orthorhombic PdPtTa2 (space group Cmmm), ε_biax = +0.5% in the (001) plane | hybrid DFT (HSE06) | softest optical mode frequency at q = 0 (negative if unstable) 55.51 1/cm